Simulation summary

BEEF-vdW gives a neutral C vacancy (next to 6 Hf) in Hf3VC4 (Pm-3m) (32-atom cell, from the pure elements) (remark: doubtful: it includes the strain energy of another functional's geometry) a defect formation enthalpy ΔH_f of 1.78 eV.
PET-MAD-S 1.6 (machine-learned potential) predicts that a neutral native Nb interstitial in Rb2NbCl6 (Fm-3m) (36-atom cell, from the pure elements) has a defect formation enthalpy ΔH_f of 2.70 eV.